Computed values

At the PBEsol level, a (10-10) slab of K5CuSb2 (space group R-3m, no. 166) (thickness t = 6.8 Å) shows an average nearest-neighbour interatomic distance of 3.013 Å, a slab thickness d between the centres of the outermost atoms of 6.462 Å and a shortest interatomic distance of 2.392 Å.